DFT results

At the optB86b-vdW level, Ge2Si3C2 [R3m] shows a near-Fermi-level density of states (DOS, window half-width ≈ 0.4 eV) of 0.146 states/eV per atom.
At the HSE06 level, orthorhombic CrMo2Co6Zn3 [Cmmm] (on the lattice of CrMo2Ir6Zn3) shows a near-Fermi-level density of states (DOS, window half-width ≈ 0.4 eV) of 0.583 states/eV per atom.
At the WC level, orthorhombic ordered Mg0.5Zn1.5Cu [Cmmm] shows a near-Fermi-level density of states (DOS, window half-width ≈ 0.4 eV) of 0.286 states/eV per atom.
According to r²SCAN+SOC, tetragonal AuSn [I4/mmm] has a near-Fermi-level density of states (DOS, window half-width ≈ 0.4 eV) of 0.446 states/eV per atom.
According to LDA, YCuIn [P-62m] has a near-Fermi-level density of states (DOS, window half-width ≈ 0.4 eV) of 0.502 states/eV per atom.
According to HSEsol, tetragonal MnCo2In3 [P4/mmm] has a near-Fermi-level density of states (DOS, window half-width ≈ 0.4 eV) of 0.402 states/eV per atom, a spin polarisation near the Fermi level of -39.97 % and a largest local magnetic moment (spin contribution) of 4.359 μB.
At the PBEsol level, NiPdIn2 [P4/mmm] shows a near-Fermi-level density of states (DOS, window half-width ≈ 0.4 eV) of 0.426 states/eV per atom, a highest Γ-point phonon frequency of the simulation cell of 207.9 cm-1 and a mixing energy relative to PdIn and NiIn in the Pm-3m structure of 27.59 meV/atom.
At the r²SCAN level, tetragonal Hg5AuCu2 [I4/mmm] shows a near-Fermi-level density of states (DOS, window half-width ≈ 0.4 eV) of 0.315 states/eV per atom and a highest Γ-point phonon frequency of the simulation cell of 142.3 cm-1.
At the SOGGA level, HfMoGe [Pnma] (+1% biaxial strain in the (010) plane) shows a near-Fermi-level density of states (DOS, window half-width ≈ 0.4 eV) of 0.468 states/eV per atom, a total energy per atom referenced to zero strain of 2.734 meV/atom and an avg. in-plane stress (+ = tension) of 2.743 GPa.
According to LDA, hP12-WB2 [P63/mmc] has a near-Fermi-level density of states (DOS, window half-width ≈ 0.4 eV) of 0.272 states/eV per atom.
At the r²SCAN level, cubic PdIn2 [Fm-3m] (remark: doubtful) shows a near-Fermi-level density of states (DOS, window half-width ≈ 0.4 eV) of 0.321 states/eV per atom.
At the LDA level, Cu3AsS4 [Pmn21] shows a near-Fermi-level density of states (DOS, window half-width ≈ 0.4 eV) of 0.177 states/eV per atom.
According to PBEsol, monoclinic Ta4CuAg3Al4 [P2/m] has a near-Fermi-level density of states (DOS, window half-width ≈ 0.4 eV) of 0.561 states/eV per atom, a modulus of rigidity (Hill average) of 95.86 GPa, an E_VRH of 242.7 GPa, a highest Γ-point phonon frequency of the simulation cell of 484.3 cm-1, a mixing energy relative to TaCuAl and TaAgAl in the Imma structure of 5.232 meV/atom and a polycrystalline Poisson's ratio ν (Hill average) of 0.266.
At the PBEsol level, cubic VW [Pm-3m] shows a near-Fermi-level density of states (DOS, window half-width ≈ 0.4 eV) of 0.857 states/eV per atom.
At the r²SCAN level, Ga2NP [Cm] shows a near-Fermi-level density of states (DOS, window half-width ≈ 0.4 eV) of 0.061 states/eV per atom.
At the rVV10 level, orthorhombic W3TaSe4Te4 [Pmm2] shows a near-Fermi-level density of states (DOS, window half-width ≈ 0.4 eV) of 0.303 states/eV per atom, a modulus of rigidity (Hill average) of 28.27 GPa, an E_VRH of 69.91 GPa and a polycrystalline Poisson's ratio ν (Hill average) of 0.236.
At the HSE06 level, orthorhombic La2Co4Sb3As [Amm2] (remark: doubtful: it relaxed to a cell whose proportions differ from the given one's by over 8%) shows a near-Fermi-level density of states (DOS, window half-width ≈ 0.4 eV) of 0.342 states/eV per atom, a spin polarisation near the Fermi level of -2.35 %, a largest local magnetic moment (spin contribution) of 1.896 μB and a mixing energy relative to LaCo2As2 and LaCo2Sb2 in the I4/mmm structure of -14.14 meV/atom.
At the vdW-DF-cx level, orthorhombic YMg5Pd3Zn3 [Imm2] shows a near-Fermi-level density of states (DOS, window half-width ≈ 0.4 eV) of 0.392 states/eV per atom.
At the HSE06 level, BC8 Ge shows a near-Fermi-level density of states (DOS, window half-width ≈ 0.4 eV) of 0.133 states/eV per atom.
At the rev-vdW-DF2 level, rhombohedral TiNbCuAl3 [R3m] shows a near-Fermi-level density of states (DOS, window half-width ≈ 0.4 eV) of 0.674 states/eV per atom.
At the LDA level, tetragonal FeNi5Ga2 [I4/mmm] shows a near-Fermi-level density of states (DOS, window half-width ≈ 0.4 eV) of 1.004 states/eV per atom, a spin polarisation near the Fermi level of -47.76 % and a largest local magnetic moment (spin contribution) of 2.401 μB.
According to WC, Al3CuNi2 [Imma] has a near-Fermi-level density of states (DOS, window half-width ≈ 0.4 eV) of 0.391 states/eV per atom.
At the HISS level, tetragonal Sc4BiSb3S4 [I4mm] shows a near-Fermi-level density of states (DOS, window half-width ≈ 0.4 eV) of 0.325 states/eV per atom.
According to r²SCAN, CTiV [P-3m1] (2 + 2 superlattice) has a near-Fermi-level density of states (DOS, window half-width ≈ 0.4 eV) of 0.728 states/eV per atom, a ħω_p (directional average) of 3.352 eV, an in-plane Drude plasma frequency of 3.472 eV, a Drude plasma frequency for light polarized along c of 3.098 eV, a ρ0λ averaged over transport directions of 13.98 10⁻¹⁶ Ω m² and an ab-plane ρ × λ of 13.07 10⁻¹⁶ Ω m².